First-principles data

According to PBEsol on HSE06 geometries, a Mn_{Hf} center in HfSiO4 [No. 141] (charge 0, spin 3/2, about C2v symmetry, nucleus: Mn with 6 O at 1.91 to 2.11 Å, part of the defect and with the most spin) (remark: transition-metal guests' couplings missed their lab check; the orbital term is left out, and may be large) has an isotropic ⁵⁵Mn hyperfine coupling a of -132 MHz and an axial ⁵⁵Mn hyperfine coupling b (A∥ = a + 2b) of 6.23 MHz. According to r²SCAN on HSE06 geometries, In on Ga's site next to Mn on Ga's site in wurtzite GaN [P63mc] (charge +2, spin 1, about C1 symmetry, nucleus: Mn with 4 N at 1.78 to 1.82 Å, part of the defect and with the most spin) (remark: transition-metal guests' couplings missed their lab check; the orbital term is left out, and may be large) has an isotropic ⁵⁵Mn hyperfine coupling a of -57.2 MHz and an axial ⁵⁵Mn hyperfine coupling b (A∥ = a + 2b) of 2.05 MHz. At the r²SCAN on HSE06 geometries level, a Mn_{La} center in hexagonal La2O3 (charge 0, spin 2, about C1 symmetry, nucleus: Mn with 4 O at 1.89 to 1.93 Å, part of the defect and with the most spin) (remark: transition-metal guests' couplings missed their lab check; the orbital term is left out, and may be large) shows an isotropic ⁵⁵Mn hyperfine coupling a of 39.4 MHz and an axial ⁵⁵Mn hyperfine coupling b (A∥ = a + 2b) of 22.2 MHz. At the DD-PBE0 on HSE06 geometries level, Mn on Si's site in 3C-SiC [F-43m] (3C polytype, charge -2, spin 5/2, about Td symmetry, nucleus: Mn with 4 C at 2.06 Å, part of the defect and with the most spin) (remark: transition-metal guests' couplings missed their lab check; the orbital term is left out, and may be large) shows an isotropic ⁵⁵Mn hyperfine coupling a of -66.6 MHz and an axial ⁵⁵Mn hyperfine coupling b (A∥ = a + 2b) of 0.00 MHz.